DFT results

Within HSE06-D3(BJ)//r2SCAN+rVV10 with a ωB97M-V cluster correction, the reaction O-B(NMe2)2* + H2O → O-B(NMe2)(OH)* + HNMe2 (co-reactant's ligand exchange; following O-H* + B(NMe2)3 → O-B(NMe2)2* + HNMe2; the grafted B is bonded to one O of the surface) on α-cristobalite SiO2(101) surface with 4.9 single silanol groups/nm² (simulation cell of area 1.63 nm²) (remark: r2SCAN+rVV10 missed its lab check on barriers; a lower path may exist) is found to have an E(TS) − E(adsorbed reactants) of 0.96 eV, a barrier height measured from the separated reactants of 0.24 eV and a reverse barrier height measured from the adsorbed product state of 1.15 eV.